At the HSE06 level, CuRh3 (space group P-6m2, #187) shows a theoretical energy gap of 0.00 eV.

At the LDA level, a (110)-oriented surface of Fe2InTi (space group P4/mmm, #123) (thickness t = 8.5 Å) shows a theoretical energy gap of 0.00 eV.

According to GGA-PBEsol, the (001) surface of PdHg (space group P213) (7.8 Å film) has a theoretical energy gap of 0.00 eV.

At the HSE06 level, a (010)-oriented surface of Rh2Ta (space group Cmcm, #63) (thickness t = 11.9 Å) shows a theoretical energy gap of 0.00 eV.